Computed values

Zr₄Si₄SeS₃ (I4mm)
functional: DFT-PBEsol
bulk modulus K: 131 GPa

Al₂Ga₂SbAs₃ (Pmm2), (001) biaxial strain, ε = +1.5%
functional: DFT (LDA)
strain-induced change in total energy: 3.388 meV atom⁻¹
mean in-plane stress σ∥ (positive = tensile): 1.529 GPa

ScAl₃N₄ (R3m)
functional: DFT-PBEsol
V/N: 11 Å³ per atom

Li₂TaNbO₆ (Amm2), (001) biaxial strain, ε = +0.5%
functional: vdW-DF2
strain-induced change in total energy: 0.289 meV atom⁻¹
mean in-plane stress σ∥ (positive = tensile): 0.625 GPa

Ga4Al3NP6 (R3m)
functional: DFT-PBEsol
formation energy per atom: -0.4 eV per atom

Co₆N (P-31m)
functional: DFT-PBEsol
bulk modulus K: 236 GPa

Zr2NbVN4 (P3m1)
functional: DFT (LDA)
V/N: 10 Å³ per atom

Hf₄N (Pm-3m)
functional: HSE03
calculated band gap: 0.0 eV

BaNa2Mg (Fm-3m), on the lattice of BaCa2Mg
functional: SCAN
density of electronic states g(E) within roughly 0.2 eV on either side of the Fermi level: 0.993 states/eV per atom
Fermi velocity averaged over the Fermi surface: 3.661 10⁵ m/s

MgYZnGa (F-43m), using the MgYAuGa cell parameters
functional: DFT (LDA)
density of electronic states g(E) within roughly 0.2 eV on either side of the Fermi level: 0.238 states/eV per atom
Fermi velocity averaged over the Fermi surface: 5.990 10⁵ m/s

Ga3AlPAs3 (Pmm2), +1% biaxial strain in the (001) plane
functional: SevenNet-0 (machine-learned potential)
strain-induced change in total energy: 1.340 meV atom⁻¹
mean in-plane stress σ∥ (positive = tensile): 0.932 GPa

NaLi₃Sr₂Se₄ (Cm)
functional: DFT-HSE06
directional harmonic mean hole mass ⟨1/mh*⟩⁻¹: 0.577 m₀
Hill-averaged shear modulus GH: 23.41 GPa
Young's modulus E in the Hill approximation: 57.99 GPa
maximum zone-centre phonon frequency ω_max of the modelled cell: 352.1 cm-1
mixing enthalpy with respect to P-3m1 Li₂SrSe₂ and P-3m1 Na₂SrSe₂: 19.23 meV atom⁻¹
Poisson's ratio (Voigt–Reuss–Hill average): 0.238

In₆PAs₄Sb (P3m1)
functional: MS1
formation energy per atom: -0.2 eV per atom

TiAl₂ (Cmmm)
functional: DFT-PBEsol
lowest optical phonon frequency at Γ (imaginary shown as negative): 220.7 cm-1

LaCuAl₂Ga (Fmm2)
functional: SG4
V/N: 19 Å³ per atom

ScCuSi (P63/mmc), +1.6% biaxial strain in the (0001) plane, other dimensions held
functional: DFT-HSE06
density of electronic states g(E) within roughly 0.2 eV on either side of the Fermi level: 0.257 states/eV per atom
strain-induced change in total energy: 8.004 meV atom⁻¹
mean in-plane stress σ∥ (positive = tensile): 4.793 GPa